Computed values

## monoclinic ordered WVS₂.₅Te₁.₅ (Pm, no. 6), neutral antisite tungsten on the vanadium sublattice (5-fold site), 24-atom cell
r2SCAN+D3(BJ) results
average displacement of first-nearest-neighbor atoms away from the defect site: 0.037 Å
maximum displacement of a host atom from its unrelaxed position: 0.071 Å